Relaxed structures from a DFT study of Bi on Ge's site next to N on Ge's site in Ge (Fd-3m)

They can include metastable forms and reference structures, such as a clean host or a free molecule. Learned potentials proposed many of the starting structures, and made any amorphous part.

A periodic cell (BiGe254N), relaxed in HSE06:
256
Lattice="-11.372 11.372 11.372 11.372 -11.372 11.372 11.372 11.372 -11.372" pbc="T T T"
Ge 9.959 12.692 -9.848
Ge 11.409 11.315 -8.472
Ge 8.538 14.195 -8.537
Ge 9.948 9.922 -7.079
Ge 8.524 5.684 -5.683
Ge 11.37 8.509 -5.665
Ge 8.522 11.37 -5.687
Ge 7.102 4.262 -4.263
Ge 9.946 7.094 -4.25
Ge 15.601 7.128 -4.285
Ge 7.096 9.944 -4.263
Ge 12.784 9.95 -4.256
Ge 9.944 12.793 -4.265
Ge 17.018 5.718 -2.875
Ge 14.216 2.844 -2.84
Ge 5.677 5.678 -2.835
Ge 11.371 5.677 -2.834
Ge 8.524 8.526 -2.841
Ge 14.201 8.535 -2.837
Ge 5.655 11.343 -2.841
Ge 11.364 11.375 -2.841
Ge 8.519 14.208 -2.843
Ge 12.794 1.421 -1.42
Ge 18.593 1.556 -1.399
Ge 4.251 4.258 -1.415
Ge 9.947 4.259 -1.416
Ge 15.638 4.273 -1.429
Ge 7.101 7.106 -1.419
Ge 12.789 7.104 -1.416
Ge 4.216 9.904 -1.421
Ge 9.946 9.95 -1.42
Ge 1.422 12.793 -1.42
Ge 7.09 12.776 -1.424
Ge 4.265 15.635 -1.426
Ge 14.217 -0.001 0.002
Ge 19.91 0.008 0.02
Ge 5.689 2.844 -0.001
Ge 11.372 2.841 0.002
Ge 17.049 2.842 0.001
Ge 2.835 5.677 0.02
Ge 8.529 5.696 0.007
Ge 14.216 5.683 -0.001
Ge 0 8.538 0.001
Ge 5.685 8.532 0.003
Ge 11.369 8.53 0.003
Ge 2.843 11.37 0.002
Ge 8.527 11.373 0.001
Ge 0.002 14.215 0.002
Ge 5.684 14.212 -0.003
Ge 2.84 17.056 -0.007
Ge 12.794 -1.426 1.425
Ge 18.471 -1.42 1.418
Ge 4.295 1.409 1.434
Ge 9.949 1.422 1.421
Ge 15.632 1.42 1.424
Ge 7.107 4.271 1.422
Ge 12.794 4.263 1.422
Ge 4.263 7.116 1.418
Ge 9.948 7.125 1.439
Ge 1.423 9.955 1.424
Ge 7.108 9.957 1.426
Ge -1.42 12.793 1.422
Ge 4.269 12.793 1.425
Ge 1.421 15.638 1.421
Ge 7.11 15.631 1.418
Ge 4.265 18.472 1.412
Ge 1.433 21.292 1.434
Ge 1.523 4.256 1.524
Ge 19.894 -2.842 2.846
Ge 11.374 0.002 2.841
Ge 17.053 -0.002 2.845
Ge 14.217 2.841 2.844
Ge 8.531 2.85 2.84
Ge 0.02 5.677 2.835
Ge 5.685 5.693 2.846
Ge 11.373 5.688 2.842
Ge 2.845 8.534 2.845
Ge 0.002 11.37 2.844
Ge 2.841 14.213 2.842
Ge -0.008 17.056 2.84
Ge 5.679 17.053 2.829
Ge 14.21 -2.852 2.854
Ge 5.706 -0.008 2.851
Ge 2.9 2.806 2.901
Ge 8.531 8.56 2.872
Ge 5.695 11.377 2.854
Ge 2.851 19.881 2.851
Ge 15.683 4.264 4.216
Ge -1.421 9.904 4.216
Ge 12.784 -4.274 4.28
Ge 18.468 -4.266 4.271
Ge 4.261 -1.419 4.262
Ge 9.947 -1.418 4.261
Ge 15.631 -1.425 4.268
Ge 1.433 1.409 4.295
Ge 7.115 1.431 4.265
Ge 12.794 1.418 4.269
Ge 18.471 1.425 4.264
Ge -1.415 4.258 4.251
Ge 4.293 4.267 4.294
Ge 9.952 4.269 4.265
Ge 1.418 7.116 4.264
Ge 7.109 7.119 4.271
Ge 12.798 7.107 4.258
Ge 4.268 9.956 4.268
Ge 9.951 9.999 4.311
Ge 1.425 12.793 4.269
Ge 7.117 12.803 4.28
Ge -1.426 15.635 4.265
Ge 4.261 15.64 4.261
Ge 1.412 18.472 4.265
Ge 17.04 -2.852 5.696
Ge 5.678 -2.835 5.678
Ge 11.366 -2.839 5.683
Ge 2.851 -0.008 5.706
Ge 8.534 0.014 5.68
Ge 14.21 -0.011 5.695
Ge -0.002 2.844 5.689
Ge 5.706 2.845 5.707
Ge 11.375 2.846 5.685
Ge 17.054 2.84 5.686
Ge -2.835 5.678 5.677
Ge 2.845 5.693 5.685
Ge 8.531 5.691 5.689
Ge 14.244 5.684 5.655
Ge 0.003 8.532 5.686
Ge 5.695 8.547 5.696
Ge 11.375 8.53 5.683
Ge -2.841 11.343 5.655
Ge 2.854 11.377 5.695
Ge -0.003 14.212 5.685
Ge 5.682 14.221 5.683
Ge 2.829 17.052 5.68
Ge 14.134 -5.703 5.77
Ge 8.546 11.453 5.77
Ge 7.074 -7.049 7.074
Ge 15.613 -4.28 7.123
Ge 9.892 -4.231 7.074
Ge 7.087 -1.386 7.087
Ge 12.784 -1.437 7.118
Ge 4.265 1.431 7.116
Ge 9.956 1.426 7.111
Ge 15.63 1.417 7.108
Ge -4.263 4.262 7.102
Ge 1.422 4.271 7.107
Ge 7.121 4.269 7.122
Ge 12.811 4.267 7.09
Ge -1.419 7.106 7.102
Ge 4.271 7.119 7.109
Ge 9.953 7.113 7.109
Ge -4.263 9.944 7.097
Ge 1.426 9.957 7.108
Ge 7.122 9.974 7.123
Ge 12.79 9.952 7.099
Ge -1.424 12.776 7.09
Ge 4.28 12.803 7.118
Ge 1.417 15.631 7.111
Ge 12.659 -7.13 7.221
Ge 14.134 -2.927 8.546
Ge 8.497 -2.803 8.498
Ge 5.68 0.014 8.535
Ge 11.371 -0.001 8.532
Ge 8.538 2.844 8.538
Ge 14.213 2.842 8.527
Ge 2.84 2.85 8.531
Ge -5.683 5.684 8.524
Ge 0.007 5.696 8.529
Ge 5.689 5.691 8.531
Ge 11.379 5.686 8.519
Ge -2.841 8.526 8.524
Ge 8.537 8.538 8.537
Ge 2.872 8.56 8.531
Ge -5.687 11.37 8.522
Ge 0.001 11.373 8.527
Ge 5.77 11.453 8.546
Ge -8.537 14.195 8.538
Ge -2.843 14.208 8.519
Ge 8.621 -8.161 8.621
Ge 11.004 -5.778 8.621
N 9.449 -6.606 9.449
Ge 7.074 -4.231 9.892
Ge 4.261 -1.418 9.947
Ge 9.942 -1.423 9.943
Ge 1.421 1.422 9.95
Ge -1.416 4.259 9.947
Ge -4.251 7.094 9.947
Ge 1.439 7.125 9.948
Ge 12.794 7.108 9.944
Ge -7.079 9.922 9.948
Ge -1.42 9.95 9.946
Ge -4.265 12.793 9.944
Ge 12.659 -4.378 9.973
Ge 7.11 1.425 9.956
Ge 4.265 4.269 9.952
Ge 9.956 4.268 9.956
Ge 7.109 7.113 9.953
Ge 4.311 9.999 9.951
Ge 9.957 9.964 9.957
Ge -9.849 12.692 9.96
Ge 8.621 -5.778 11.004
Bi 11.203 -8.36 11.203
Ge 5.682 -2.839 11.367
Ge 2.841 0.002 11.374
Ge 8.531 -0.002 11.371
Ge 0.002 2.841 11.372
Ge 5.684 2.846 11.375
Ge -2.834 5.677 11.371
Ge 2.841 5.688 11.373
Ge 8.519 5.686 11.379
Ge -5.666 8.509 11.37
Ge 0.003 8.53 11.369
Ge 5.683 8.53 11.375
Ge 11.37 8.526 11.371
Ge -8.472 11.315 11.409
Ge -2.841 11.375 11.365
Ge 7.221 -7.13 12.659
Ge 9.973 -4.378 12.659
Ge 4.28 -4.274 12.785
Ge 1.425 -1.426 12.795
Ge 7.117 -1.437 12.785
Ge -1.42 1.421 12.794
Ge 4.269 1.418 12.795
Ge 1.422 4.263 12.794
Ge 7.09 4.267 12.811
Ge -1.416 7.105 12.79
Ge 4.258 7.107 12.798
Ge 9.944 7.108 12.794
Ge -4.257 9.95 12.784
Ge 5.77 -5.703 14.134
Ge 8.546 -2.927 14.134
Ge 2.854 -2.852 14.21
Ge 0.002 -0.001 14.217
Ge 5.695 -0.011 14.21
Ge -2.841 2.844 14.217
Ge 2.844 2.841 14.217
Ge 8.527 2.842 14.214
Ge -0.001 5.683 14.217
Ge 5.655 5.684 14.244
Ge -2.838 8.535 14.201
Ge 7.122 -4.28 15.614
Ge 4.268 -1.425 15.631
Ge 1.423 1.42 15.632
Ge 7.108 1.417 15.63
Ge -1.43 4.273 15.638
Ge -4.285 7.128 15.601
Ge 4.216 4.264 15.683
Ge 5.695 -2.852 17.04
Ge 0 2.842 17.049
Ge -2.875 5.718 17.018
Ge 2.845 -0.002 17.053
Ge 5.685 2.84 17.055
Ge 4.271 -4.266 18.469
Ge 4.263 1.425 18.471
Ge -1.399 1.556 18.593
Ge 2.845 -2.842 19.894
Ge 0.02 0.008 19.91

A periodic cell (BiGe254N), relaxed in r2SCAN:
256
Lattice="-11.3521 11.3521 11.3521 11.3521 -11.3521 11.3521 11.3521 11.3521 -11.3521" pbc="T T T"
Ge 9.935 12.669 -9.831
Ge 11.386 11.297 -8.458
Ge 8.519 14.17 -8.52
Ge 9.929 9.905 -7.067
Ge 8.508 5.675 -5.673
Ge 11.348 8.495 -5.656
Ge 8.505 11.35 -5.676
Ge 7.088 4.255 -4.256
Ge 15.572 7.116 -4.277
Ge 7.083 9.927 -4.255
Ge 9.925 12.771 -4.257
Ge 7.095 15.607 -4.263
Ge 9.928 7.082 -4.244
Ge 12.76 9.933 -4.249
Ge 16.986 5.708 -2.87
Ge 14.19 2.839 -2.836
Ge 5.666 5.669 -2.83
Ge 11.35 5.668 -2.829
Ge 8.508 8.512 -2.836
Ge 14.174 8.521 -2.833
Ge 5.644 11.324 -2.836
Ge 11.343 11.356 -2.836
Ge 8.503 14.184 -2.838
Ge 12.77 1.419 -1.418
Ge 18.554 1.549 -1.397
Ge 4.242 4.252 -1.413
Ge 9.928 4.252 -1.414
Ge 15.609 4.265 -1.427
Ge 7.088 7.094 -1.417
Ge 12.765 7.093 -1.413
Ge 4.209 9.889 -1.418
Ge 9.927 9.933 -1.418
Ge 1.418 12.771 -1.418
Ge 7.077 12.755 -1.421
Ge 4.256 15.608 -1.423
Ge 14.19 0 0.002
Ge 19.871 0.006 0.021
Ge 5.677 2.84 -0.002
Ge 11.351 2.837 0.002
Ge 17.017 2.837 0.001
Ge 2.831 5.67 0.021
Ge 8.512 5.686 0.007
Ge 14.19 5.674 -0.001
Ge 0 8.524 0.001
Ge 5.675 8.519 0.003
Ge 11.348 8.516 0.002
Ge 2.837 11.351 0.002
Ge 8.511 11.354 0.001
Ge 0 14.191 0.002
Ge 5.673 14.188 -0.003
Ge 2.833 17.027 -0.008
Ge 12.77 -1.423 1.422
Ge 4.285 1.408 1.43
Ge 9.93 1.42 1.418
Ge 15.602 1.417 1.421
Ge 7.093 4.264 1.42
Ge 12.77 4.256 1.419
Ge 4.257 7.106 1.416
Ge 9.929 7.112 1.435
Ge 1.419 9.939 1.421
Ge 7.094 9.94 1.423
Ge 12.773 9.929 1.419
Ge -1.419 12.771 1.419
Ge 4.26 12.771 1.422
Ge 1.417 15.611 1.418
Ge 7.096 15.604 1.415
Ge 4.256 18.44 1.409
Ge 1.429 21.256 1.43
Ge 1.521 4.254 1.522
Ge 14.184 -2.846 2.848
Ge 19.857 -2.837 2.841
Ge 5.694 -0.007 2.845
Ge 11.352 0.003 2.836
Ge 17.021 -0.002 2.84
Ge 8.514 2.846 2.835
Ge 14.19 2.837 2.839
Ge 0.019 5.67 2.833
Ge 5.674 5.684 2.841
Ge 11.351 5.678 2.836
Ge 2.838 8.52 2.84
Ge 0 11.351 2.839
Ge 5.683 11.357 2.848
Ge 2.834 14.189 2.836
Ge -0.009 17.027 2.835
Ge 5.668 17.023 2.824
Ge 2.844 19.847 2.845
Ge 2.893 2.803 2.894
Ge 8.515 8.544 2.866
Ge -1.415 4.252 4.243
Ge 15.652 4.257 4.21
Ge -1.42 9.889 4.21
Ge 12.761 -4.266 4.271
Ge 18.435 -4.258 4.263
Ge 4.252 -1.415 4.254
Ge 9.928 -1.414 4.252
Ge 15.602 -1.422 4.261
Ge 1.429 1.408 4.286
Ge 7.101 1.429 4.257
Ge 12.77 1.416 4.262
Ge 18.435 1.422 4.258
Ge 4.284 4.26 4.286
Ge 9.933 4.262 4.257
Ge 1.415 7.106 4.258
Ge 7.095 7.106 4.263
Ge 12.774 7.095 4.25
Ge 4.259 9.939 4.261
Ge 9.932 9.98 4.301
Ge 1.421 12.771 4.262
Ge 7.103 12.78 4.271
Ge -1.425 15.608 4.257
Ge 4.251 15.613 4.252
Ge 1.408 18.44 4.257
Ge 14.217 5.675 5.646
Ge -2.838 11.324 5.646
Ge 5.667 -2.83 5.668
Ge 11.346 -2.833 5.671
Ge 17.009 -2.847 5.685
Ge 2.844 -0.007 5.695
Ge 8.518 0.015 5.669
Ge 14.184 -0.01 5.685
Ge -0.003 2.84 5.679
Ge 5.695 2.841 5.696
Ge 11.353 2.841 5.675
Ge 17.022 2.835 5.676
Ge -2.832 5.669 5.667
Ge 2.839 5.684 5.676
Ge 8.514 5.681 5.679
Ge 0.001 8.519 5.676
Ge 5.683 8.532 5.685
Ge 11.353 8.514 5.672
Ge 2.847 11.357 5.684
Ge -0.004 14.188 5.674
Ge 5.669 14.195 5.671
Ge 2.822 17.023 5.669
Ge 14.111 -5.692 5.757
Ge 8.528 11.43 5.757
Ge 7.058 -7.036 7.06
Ge 15.585 -4.271 7.109
Ge 9.873 -4.222 7.06
Ge 7.073 -1.383 7.075
Ge 12.761 -1.433 7.105
Ge 4.256 1.429 7.103
Ge 9.937 1.423 7.098
Ge 15.601 1.415 7.096
Ge 1.418 4.264 7.095
Ge 7.107 4.261 7.109
Ge 12.786 4.26 7.078
Ge -1.418 7.094 7.089
Ge 4.262 7.106 7.097
Ge 9.934 7.101 7.096
Ge -4.257 9.927 7.084
Ge 1.422 9.94 7.096
Ge 12.767 9.932 7.085
Ge 7.108 9.956 7.109
Ge -1.423 12.755 7.078
Ge 4.27 12.78 7.104
Ge 1.413 15.604 7.098
Ge 12.64 -7.117 7.204
Ge 14.111 -2.919 8.53
Ge 8.481 -2.798 8.482
Ge 5.668 0.015 8.519
Ge 11.35 -0.001 8.516
Ge 2.833 2.846 8.516
Ge 8.522 2.839 8.523
Ge 14.187 2.838 8.512
Ge -5.675 5.674 8.509
Ge 0.005 5.686 8.514
Ge 5.677 5.681 8.516
Ge 11.357 5.677 8.504
Ge -2.838 8.512 8.509
Ge 2.865 8.544 8.516
Ge 8.52 8.523 8.522
Ge -5.678 11.35 8.507
Ge -0.001 11.354 8.512
Ge 5.755 11.43 8.53
Ge -8.521 14.17 8.52
Ge -2.84 14.184 8.504
Ge 8.598 -8.155 8.6
Ge 10.991 -5.762 8.6
N 9.417 -6.58 9.419
Ge 7.058 -4.221 9.875
Ge 4.251 -1.414 9.93
Ge 9.924 -1.42 9.925
Ge 1.417 1.42 9.932
Ge 7.096 1.423 9.939
Ge -1.415 4.252 9.93
Ge 4.256 4.262 9.935
Ge 9.937 4.261 9.938
Ge -4.245 7.082 9.929
Ge 1.434 7.112 9.931
Ge 7.095 7.101 9.935
Ge 12.77 7.096 9.926
Ge -7.068 9.905 9.93
Ge -1.419 9.933 9.929
Ge 9.937 9.947 9.939
Ge 4.3 9.98 9.934
Ge -9.831 12.668 9.936
Ge -4.259 12.771 9.926
Ge 12.64 -4.366 9.955
Ge 8.598 -5.762 10.993
Bi 11.175 -8.337 11.175
Ge 5.669 -2.833 11.347
Ge -5.657 8.494 11.35
Ge 0.001 8.516 11.349
Ge -2.838 11.356 11.345
Ge 2.834 0.003 11.354
Ge 8.515 -0.001 11.351
Ge 0 2.837 11.352
Ge 5.673 2.841 11.354
Ge -2.831 5.667 11.351
Ge 2.835 5.678 11.353
Ge 8.503 5.677 11.359
Ge 5.67 8.514 11.355
Ge 11.349 8.512 11.35
Ge -8.459 11.296 11.388
Ge 7.202 -7.116 12.642
Ge 9.953 -4.366 12.642
Ge 4.27 -4.266 12.762
Ge 7.103 -1.433 12.762
Ge -1.419 1.419 12.771
Ge 4.26 1.416 12.771
Ge 1.418 4.256 12.771
Ge 7.077 4.26 12.788
Ge -1.415 7.093 12.767
Ge 4.249 7.095 12.775
Ge 9.925 7.096 12.772
Ge -4.251 9.933 12.762
Ge 7.083 9.932 12.768
Ge 5.755 -5.691 14.112
Ge 8.528 -2.919 14.112
Ge 2.847 -2.846 14.185
Ge 0 0 14.192
Ge 5.683 -0.01 14.185
Ge -2.837 2.839 14.191
Ge 2.837 2.837 14.192
Ge 8.511 2.838 14.188
Ge -0.002 5.674 14.191
Ge 5.645 5.675 14.218
Ge -2.834 8.521 14.176
Ge 7.108 -4.271 15.587
Ge 4.259 -1.422 15.604
Ge 1.419 1.418 15.604
Ge 7.094 1.415 15.602
Ge -1.428 4.265 15.611
Ge -4.279 7.116 15.574
Ge 4.209 4.257 15.653
Ge 5.683 -2.846 17.011
Ge 2.838 -0.002 17.022
Ge 0 2.837 17.019
Ge 5.675 2.836 17.024
Ge -2.871 5.708 16.988
Ge 4.262 -4.258 18.436
Ge 4.257 1.422 18.437
Ge -1.399 1.549 18.556
Ge 2.839 -2.837 19.859
Ge 0.019 0.006 19.872
